formula	system	theory	remark	¹⁷O C_Q [MHz]
amorphous InGaZnO4 of low density (5.53 g/cm³)	O atom (bonded to 3 In at 2.06 to 2.10 Å), defect-free, quenched sample 4	HSE06 on r2SCAN geometries	such values missed their lab check; a learned potential made the glass	3.90